Computed values

Calculations on the cesium protactinium nitride CsPaN$_{2}$ [R$\bar{3}$m, no. 166] with r2SCAN+rVV10 yield a heat of formation of -1.38 eV per atom. Calculations on Al2GeC [P63/mmc] with r²SCAN yield a heat of formation of -0.03 eV per atom. With r²SCAN, we obtain for Mg$_{63}$Zn$_{8}$SiN$_{48}$ [P3, no. 143] a heat of formation of -0.78 eV per atom. Calculations on SrCa$_{16}$Cu$_{31}$O$_{63}$F [P1, no. 1] with r2SCAN+U yield a heat of formation of -1.52 eV per atom. With r²SCAN, we obtain for the titanium tungsten molybdenum carbide Ti$_{2}$WMoC$_{4}$ [P6$_{3}$mc, no. 186] a heat of formation of -0.61 eV per atom. With r²SCAN, we obtain for Ni$_{43}$Au$_{14}$Al$_{2}$ intermetallic [P$\bar{3}$, no. 147] a heat of formation of -0.01 eV per atom. With r²SCAN, we obtain for the titanium indium nitride Ti$_{2}$In$_{2}$N [R$\bar{3}$m, no. 166] a heat of formation of -0.93 eV per atom. Calculations on the calcium ruthenium germanide Ca$_{3}$Ru$_{4}$Ge$_{4}$ [I$\bar{4}$3m, no. 217] with r²SCAN yield a heat of formation of -0.56 eV per atom. With r2SCANh, we obtain for Mg2Mo3O8 [P63mc] a heat of formation of -2.42 eV per atom. Calculations on BaSrCdMoO$_{6}$ [R$\bar{3}$, no. 148] with r2SCAN+rVV10 yield a heat of formation of -2.58 eV per atom. With SCAN, we obtain for IrSn$_{2}$ intermetallic [Fm$\bar{3}$m, no. 225] a heat of formation of -0.35 eV per atom. Calculations on TiO$_{2}$ (titanium dioxide) [C2/m, no. 12] with r2SCANh yield a heat of formation of -3.34 eV per atom. When TiO2 (rutile, P42/mnm) is measured, the formation enthalpy is -225 kcal/mol (298 K).